Computed values

| Crystal | Symmetry | Theory | Result |
|---|---|---|---|
| Ba₃AcIr₂O₉ (barium actinium iridium oxide) | #194 | r²SCAN | Ir 5d orbital occupancy per atom 6.5; centroid of the occupied Ir 5d PDOS (EF = 0) -4.18 eV; O 2p orbital occupancy per atom 4.9; centroid of the occupied O 2p PDOS (EF = 0) -3.42 eV |
| Ta-Ni-Ir compound TaNi₂Ir | #38 | r²SCAN | Ta 5d orbital occupancy per atom 4.0; centroid of the occupied Ta 5d PDOS (EF = 0) -3.63 eV; Ni 3d orbital occupancy per atom 8.8; centroid of the occupied Ni 3d PDOS (EF = 0) -2.24 eV; Ir 5d orbital occupancy per atom 8.0; centroid of the occupied Ir 5d PDOS (EF = 0) -3.91 eV |
| AlMo4S8 | F-43m | r²SCAN | Al 3p orbital occupancy per atom 1.6; Mo 4d orbital occupancy per atom 5.1; occupied Mo 4d band center relative to the valence band maximum -2.89 eV; S 3p orbital occupancy per atom 4.4; occupied S 3p band center relative to the valence band maximum -3.73 eV |
| KAsClF₃ | #2 | r²SCAN | K 3p orbital occupancy per atom 6.0; occupied K 3p band center relative to the valence band maximum -11.32 eV; As 4s orbital occupancy per atom 1.6; occupied As 4s band center relative to the valence band maximum -7.31 eV; As 4p orbital occupancy per atom 1.4; occupied As 4p band center relative to the valence band maximum -4.63 eV |
| Cu₃B₇O₁₃Br | #219 | r2SCAN+U | Cu 3d orbital occupancy per atom 9.2; occupied Cu 3d band center relative to the valence band maximum -3.95 eV; B 2p orbital occupancy per atom 1.0; occupied B 2p band center relative to the valence band maximum -6.52 eV; O 2p orbital occupancy per atom 4.9; occupied O 2p band center relative to the valence band maximum -4.40 eV |
| Rb₆O (rubidium oxide) | #176 | r²SCAN | Rb 4p orbital occupancy per atom 6.0; centroid of the occupied Rb 4p PDOS (EF = 0) -13.20 eV; O 2p orbital occupancy per atom 5.4; centroid of the occupied O 2p PDOS (EF = 0) -1.87 eV |
| Ba₄GdPt₃O₁₂ (barium gadolinium platinum oxide) | #12 | r²SCAN | Pt 5d orbital occupancy per atom 7.6; centroid of the occupied Pt 5d PDOS (EF = 0) -4.04 eV; O 2p orbital occupancy per atom 5.0; centroid of the occupied O 2p PDOS (EF = 0) -2.99 eV |
| La2Bi2OS4F | P-4m2 | r²SCAN | F 2p orbital occupancy per atom 5.4; centroid of the occupied F 2p PDOS (EF = 0) -8.15 eV |
| La2Au5Si3 | Ibam | r²SCAN | Si 3p orbital occupancy per atom 3.1; centroid of the occupied Si 3p PDOS (EF = 0) -3.56 eV |
| NaIn(PO₄)F | #15 | r²SCAN | O 2p orbital occupancy per atom 5.0; occupied O 2p band center relative to the valence band maximum -2.33 eV; F 2p orbital occupancy per atom 5.6; occupied F 2p band center relative to the valence band maximum -3.79 eV |
| Zr-Zn-Bi compound Zr₁₀Zn₃Bi₃ | #189 | r²SCAN | Zr 4d orbital occupancy per atom 3.2; centroid of the occupied Zr 4d PDOS (EF = 0) -1.46 eV; Zn 3d orbital occupancy per atom 9.9; centroid of the occupied Zn 3d PDOS (EF = 0) -6.80 eV; Bi 6s orbital occupancy per atom 1.5; centroid of the occupied Bi 6s PDOS (EF = 0) -11.89 eV |
| Ti₃V₃Sb₂ (titanium vanadium antimonide) | #155 | r²SCAN | Ti 3d orbital occupancy per atom 3.1; centroid of the occupied Ti 3d PDOS (EF = 0) -1.43 eV; V 3d orbital occupancy per atom 4.1; centroid of the occupied V 3d PDOS (EF = 0) -1.37 eV; Sb 5s orbital occupancy per atom 1.5; centroid of the occupied Sb 5s PDOS (EF = 0) -10.74 eV |